DFT results

rhombohedral Bi2MnTe4 in R-3m, rhombohedral was studied in r2SCAN+rVV10, where its hole mass in the heaviest direction equals 0.66 mₑ, its holes' distance to the next band at their edge equals 0.30 eV, its electrons' least distance to the next band, among the states near their edge equals 0.22 eV and its holes' least distance to the next band, among the states near their edge equals 0.03 eV.

tetragonal PbMoO4 in I41/amd, tetragonal was studied in DFT-r2SCAN, where its hole mass in the heaviest direction equals 1.07 mₑ, its holes' distance to the next band at their edge equals 1.28 eV, its electrons' least distance to the next band, among the states near their edge equals 0.51 eV and its holes' least distance to the next band, among the states near their edge equals 1.10 eV.

rhombohedral LiSbO3 in R3c, rhombohedral was studied in DFT-r2SCAN, where its hole mass in the heaviest direction equals 3.09 mₑ, its holes' distance to the next band at their edge equals 0.18 eV, its electrons' least distance to the next band, among the states near their edge equals 4.68 eV and its holes' least distance to the next band, among the states near their edge equals 0.00 eV.

tetragonal CrSeI in P42/mmc, tetragonal was studied in DFT-r2SCAN, where its hole mass in the heaviest direction equals 6.12 mₑ, its holes' distance to the next band at their edge equals 0.21 eV, its electrons' least distance to the next band, among the states near their edge equals 0.04 eV and its holes' least distance to the next band, among the states near their edge equals 0.04 eV.

Within r2SCAN+rVV10, ZrGeTe3Se in P21/m is found to have a hole mass in the heaviest direction of 19.27 mₑ, a holes' distance to the next band at their edge of 0.81 eV, an electrons' least distance to the next band, among the states near their edge of 0.57 eV, a holes' least distance to the next band, among the states near their edge of 0.54 eV, a distance from the electrons' edge to the other spin's of 0.00 eV and a distance from the holes' edge to the other spin's of 0.00 eV.

Within r2SCAN+rVV10, Sr2Pb in Pnma is found to have a hole mass in the heaviest direction of 1.60 mₑ, a holes' distance to the next band at their edge of 0.32 eV, an electrons' least distance to the next band, among the states near their edge of 0.00 eV, a holes' least distance to the next band, among the states near their edge of 0.23 eV, a mean mass of the heavier carrier of 0.26 mₑ and a contrast between the electrons' and the holes' directions of 24.6.

Within r2SCAN+rVV10, NaBiS2 in I41/amd is found to have a hole mass in the heaviest direction of 1.73 mₑ, a holes' distance to the next band at their edge of 0.59 eV, an electrons' least distance to the next band, among the states near their edge of 0.00 eV, a holes' least distance to the next band, among the states near their edge of 0.26 eV and a greatest mass of either carrier in any direction of 2.14 mₑ.

MnCl3 in R3 was studied in r2SCAN+rVV10 (remark: or more), where its hole mass in the heaviest direction equals 50 mₑ.

Within DFT-PBEsol, orthorhombic Ga2SnO4 in Ama2, orthorhombic is found to have a hole mass in the heaviest direction of 12.1 mₑ, a density-of-states mass of the holes of 6.44 mₑ, a holes' distance to the next band at their edge of 0.46 eV and a holes' least distance to the next band, among the states near their edge of 0.08 eV.

Within DFT-r2SCAN, rhombohedral CdCN2 in R-3m, rhombohedral is found to have a hole mass in the heaviest direction of 1.176 mₑ and a holes' distance to the next band at their edge of 2.63 eV.

monoclinic AgHgGaSe3 in Cc, monoclinic was studied in r2SCAN+rVV10, where its hole mass in the heaviest direction equals 2.23 mₑ, its holes' distance to the next band at their edge equals 0.06 eV, its electrons' least distance to the next band, among the states near their edge equals 1.17 eV and its holes' least distance to the next band, among the states near their edge equals 0.00 eV.

ThTe2I2 in C2/m was studied in DFT-r2SCAN, where its hole mass in the heaviest direction equals 37.98 mₑ, its holes' distance to the next band at their edge equals 0.41 eV, its electrons' least distance to the next band, among the states near their edge equals 0.89 eV, its holes' least distance to the next band, among the states near their edge equals 0.25 eV and its mean hole mass within the layers in r2SCAN equals 1.58 mₑ.

hexagonal WMoSe4 in P-6m2, hexagonal was studied in DFT-r2SCAN, where its hole mass in the heaviest direction equals 1.11 mₑ, its holes' distance to the next band at their edge equals 0.84 eV, its electrons' least distance to the next band, among the states near their edge equals 0.32 eV, its holes' least distance to the next band, among the states near their edge equals 0.33 eV and its mean mass of the heavier carrier equals 1.04 mₑ.

Within DFT-r2SCAN, monoclinic ThTeSeI2 in C2/m, monoclinic is found to have a hole mass in the heaviest direction of 5.11 mₑ, a holes' distance to the next band at their edge of 0.27 eV, an electrons' least distance to the next band, among the states near their edge of 0.43 eV, a holes' least distance to the next band, among the states near their edge of 0.00 eV and a mean hole mass within the layers in r2SCAN of 3.63 mₑ.

Within DFT-r2SCAN, kesterite Cu2ZnSnS4 is found to have a hole mass in the heaviest direction of 0.90 mₑ, a holes' distance to the next band at their edge of 0.07 eV, an electrons' least distance to the next band, among the states near their edge of 1.58 eV, a holes' least distance to the next band, among the states near their edge of 0.00 eV and a mean mass of the heavier carrier of 0.85 mₑ.

Within r2SCAN+D4, monoclinic HfSeS2 in Pm, monoclinic (remark: or more) is found to have a hole mass in the heaviest direction of 50 mₑ.

Within r2SCAN+rVV10, orthorhombic SrCaSn in Pnma, orthorhombic is found to have a hole mass in the heaviest direction of 2.07 mₑ, a holes' distance to the next band at their edge of 0.39 eV, an electrons' least distance to the next band, among the states near their edge of 0.66 eV, a holes' least distance to the next band, among the states near their edge of 0.16 eV, a mean mass of the heavier carrier of 0.55 mₑ and a contrast between the electrons' and the holes' directions of 50.7.

Within DFT-r2SCAN, monoclinic HgV2O6 in C2/m, monoclinic is found to have a hole mass in the heaviest direction of 7.32 mₑ, a holes' distance to the next band at their edge of 0.64 eV, an electrons' least distance to the next band, among the states near their edge of 0.02 eV, a holes' least distance to the next band, among the states near their edge of 0.36 eV, a distance from the electrons' edge to the other spin's of 0.00 eV and a distance from the holes' edge to the other spin's of 0.00 eV.

orthorhombic Cu2SiSeS2 in Imm2, orthorhombic was studied in DFT-r2SCAN, where its hole mass in the heaviest direction equals 14.35 mₑ, its holes' distance to the next band at their edge equals 0.92 eV, its electrons' least distance to the next band, among the states near their edge equals 1.73 eV, its holes' least distance to the next band, among the states near their edge equals 0.37 eV and its mean mass of the heavier carrier equals 0.85 mₑ.

tetragonal KMnAs in P4/nmm, tetragonal was studied in r2SCAN+rVV10 (remark: or more), where its hole mass in the heaviest direction equals 50 mₑ.

Within r2SCAN+rVV10, monoclinic Sc4N2S3 in C2/m, monoclinic is found to have a hole mass in the heaviest direction of 4.50 mₑ, a holes' distance to the next band at their edge of 0.99 eV, an electrons' least distance to the next band, among the states near their edge of 0.97 eV, a holes' least distance to the next band, among the states near their edge of 0.51 eV and a limited density-of-states mass of the electrons of 1.40 mₑ.

orthorhombic LiMgN in Pnma, orthorhombic was studied in DFT-r2SCAN, where its hole mass in the heaviest direction equals 4.80 mₑ, its holes' distance to the next band at their edge equals 0.08 eV, its least vertical distance from the electrons' band to the next, near its edge equals 0.00 eV and its holes' least distance to the next band, among the states near their edge equals 0.00 eV.

Within DFT-r2SCAN, orthorhombic ZnSiN2 in Pna21 is found to have a hole mass in the heaviest direction of 4.42 mₑ, a holes' distance to the next band at their edge of 0.00 eV, an electrons' least distance to the next band, among the states near their edge of 2.01 eV and a holes' least distance to the next band, among the states near their edge of 0.00 eV.

Within DFT-r2SCAN, tetragonal RbMnSb in P4/nmm, tetragonal (remark: or more) is found to have a hole mass in the heaviest direction of 50 mₑ.

CsSnBrCl2 in P4/mbm was studied in r2SCAN+rVV10, where its hole mass in the heaviest direction equals 0.18 mₑ, its holes' distance to the next band at their edge equals 1.89 eV, its electrons' least distance to the next band, among the states near their edge equals 0.40 eV, its holes' least distance to the next band, among the states near their edge equals 1.77 eV, its distance from the electrons' edge to the other spin's equals 0.00 eV and its distance from the holes' edge to the other spin's equals 0.00 eV.

Within r2SCAN+rVV10, hexagonal Cd(OH)Cl in P63mc, hexagonal is found to have a hole mass in the heaviest direction of 3.31 mₑ, a holes' distance to the next band at their edge of 0.00 eV, an electrons' least distance to the next band, among the states near their edge of 1.97 eV, a holes' least distance to the next band, among the states near their edge of 0.00 eV and a mean electron mass within the layers of 0.33 mₑ.

LiBa2CuAs2 in P-6m2 was studied in DFT-r2SCAN, where its hole mass in the heaviest direction equals 15.79 mₑ, its density-of-states mass of the holes equals 0.87 mₑ, its holes' distance to the next band at their edge equals 0.00 eV, its holes' least distance to the next band, among the states near their edge equals 0.00 eV, its contrast between the electrons' and the holes' directions equals 1.7 and its mean mass of the heavier carrier equals 1.47 mₑ.

trigonal SrMg2Bi2 in P-3m1, trigonal was studied in r2SCAN+rVV10, where its hole mass in the heaviest direction equals 0.48 mₑ, its holes' distance to the next band at their edge equals 0.00 eV, its electrons' least distance to the next band, among the states near their edge equals 0.30 eV, its holes' least distance to the next band, among the states near their edge equals 0.00 eV, its mean mass of the heavier carrier equals 0.44 mₑ and its contrast between the electrons' and the holes' directions equals 2.0.

orthorhombic Ba2CdTe3 in Pnma, orthorhombic was studied in r2SCAN+rVV10, where its hole mass in the heaviest direction equals 2.16 mₑ, its holes' distance to the next band at their edge equals 0.07 eV, its electrons' least distance to the next band, among the states near their edge equals 0.00 eV, its holes' least distance to the next band, among the states near their edge equals 0.00 eV, its distance from the electrons' edge to the other spin's equals 0.00 eV and its distance from the holes' edge to the other spin's equals 0.00 eV.